Calculated properties

With transition-state theory on HSE06-D3(BJ)//r2SCAN+rVV10, we obtain for the reaction O-H* + MoCl5 → O-MoCl4* + HCl at a full inhibitor layer of FC6H4NH2 (bound by FC6H4NH2 + OH* → C6H5NF* + H2O; 3.6 per nm²), less one molecule per cell, on a-Al2O3 with a surface OH coverage of 7.2 per nm² (in-plane cell area 1.11 nm², pressure of the gas 10 Pa) (remark: not checked against measurements; one patch of a glass that a learned potential made; other bonds change too; the slab has a lower form; with estimated vibrations) a log10 of net reaction events per site per second at 250 °C, disregarding competing reactions of 1.9, a log10 of net reaction events per site per second at 400 °C, disregarding competing reactions of 2.1 and a log10 of net reaction events per site per second at 550 °C, disregarding competing reactions of 1.6.
Calculations on the reaction O-H* + Y(MeCp)3 → O-Y(MeCp)2* + MeCpH (Y(MeCp)3 = tris(methylcyclopentadienyl)yttrium) at a full inhibitor layer of (dimethylamino)trimethylsilane (bound by SiMe3(NMe2) + H* → SiC3H9* + C2H7N; 2.8 per nm²), less one molecule per cell, on a-SiO2 with a surface OH coverage of 4.1 per nm² (in-plane cell area 1.45 nm²) with r2SCAN+rVV10 (remark: one patch of a glass that a learned potential made; the slab has a lower form) yield a Bader atomic charge of the O atom taking part in the reaction, at the transition state of -1.52 e, a Bader atomic charge of the H atom taking part in the reaction, at the transition state of 0.47 e, a Bader atomic charge of the Y atom taking part in the reaction, at the transition state of 2.03 e and a Bader atomic charge of the C atom taking part in the reaction, at the transition state of -0.21 e.
Calculations on the reaction MoOCl4 → MoOCl3* + Cl* (with one of the surface's O pulled off it and onto the Mo in the product's settled form) on fluorine-functionalized amorphous HfO2 at a coverage of 6.7 F/nm² (in-plane cell area 1.19 nm², pressure of the gas 10 Pa) with transition-state theory on optB88-vdW//r2SCAN+rVV10 (remark: r2SCAN+rVV10 missed its lab check on sticking probabilities; a lower path may exist; an unconfirmed saddle; one patch of a glass that a learned potential made; the product can fall back, so it assumes a further step that takes 1 s; the slab has a lower form; with estimated vibrations) yield a log10 of net reaction events per site per second at 150 °C, disregarding competing reactions of 1.6, a log10 of net reaction events per site per second at 250 °C, disregarding competing reactions of 2.9, a log10 of net reaction events per site per second at 350 °C, disregarding competing reactions of 0.9 and a log10 of net reaction events per site per second at 450 °C, disregarding competing reactions of -1.0.
Calculations on H2 adsorbed on β-Si3N4(0001) with 6.0 OH and 6.0 NH per nm², carrying the product of O-H* + Ru(dmpd)2 → O-Ru(dmpd)* + Hdmpd (1.50 nm² cell) with r2SCAN+rVV10 (remark: the precursor's own reaction is doubtful; the slab has a lower form) yield a change in the surface-normal dipole moment per cell on adsorption, positive if its positive end is on the vacuum side of 0.29 e Å, a ZPVE contribution to the adsorption energy of 0.17 eV and a harmonic adsorption entropy at 250 °C and 1 bar of -127 J/(mol K).
Calculations on the reaction [C8H17S]* + HfCl4 → Cl* + [C8H17S]HfCl3 at a full inhibitor layer of 1-octanethiol (bound by OctSH → C8H17S* + ½ H2; 5.7 per nm²), less one molecule per cell, on bare ruthenium(0001) (in-plane cell area 1.57 nm²) with optB88-vdW//r2SCAN+rVV10 (remark: not checked against measurements; the reference layer relaxed to a lower form) yield an overall energy change of reaction from isolated reactants to isolated products of 2.61 eV.
With transition-state theory on optB88-vdW//r2SCAN+rVV10, we obtain for the reaction C4H10O3P* + H2O → BuPO3H2 + OH* at a full inhibitor layer of butylphosphonic acid (bound by BuPO3H2 → PC4H10O3* + ½ H2; 5.6 per nm²) on bare TiN(100) (1.78 nm² cell, gas at 10 Pa) (remark: r2SCAN+rVV10 missed its lab check on layers' densities and losses; a higher saddle may lie on the way) a base-10 logarithm of the reverse rate coefficient in s⁻¹ at 250 °C of 9.2 and a log10 of the reactive sticking coefficient at 250 °C of -19.4.
With transition-state theory on r2SCAN+rVV10, we obtain for the reaction Mo(PhEt)2 → C16H19Mo* + H* (by C-H scission; Mo(PhEt)2 = bis(ethylbenzene)molybdenum) at a full inhibitor layer of aniline (bound by aniline → C6H6N* + ½ H2; 2.7 per nm²), less one molecule per cell, on bare tungsten(110) (in-plane cell area 1.48 nm², pressure of the gas 10 Pa) (remark: not checked against measurements; with estimated vibrations) a base-10 logarithm of the reverse rate coefficient in s⁻¹ at 250 °C of 3.6.
With transition-state theory on r2SCAN+rVV10, we obtain for the reaction SiH2(NEt2)2 → C8H21N2Si* + H* (by C-H scission; SiH2(NEt2)2 = bis(diethylamino)silane) at a full inhibitor layer of butanethiol (bound by BuSH → C4H9S* + ½ H2; 6.1 per nm²), less one molecule per cell, on bare copper(111) (in-plane cell area 1.48 nm², pressure of the gas 10 Pa) (remark: not checked against measurements; an unconfirmed saddle; with estimated vibrations) an Arrhenius activation energy for reaction from the adsorbed state (250 °C) of 2.05 eV, a log10 of the first-order pre-exponential factor for reaction of the adsorbed species in s⁻¹ at 250 °C of 12.2, a log10 of the rate constant from the adsorbed state in s⁻¹ at 250 °C of -7.5, a base-10 logarithm of the reverse rate coefficient in s⁻¹ at 250 °C of 8.6 and a log10 of the reactive sticking coefficient at 250 °C of -21.0.
Calculations on MoCl5 adsorbed on a full inhibitor layer of thiophene (bound by thiophene → C4H4S*; 2.6 per nm²) on bare Mo(110) (1.54 nm² cell) with rev-vdW-DF2//r2SCAN+rVV10 (remark: not checked against measurements) yield a non-dissociative adsorption energy (negative if bound) of -2.07 eV.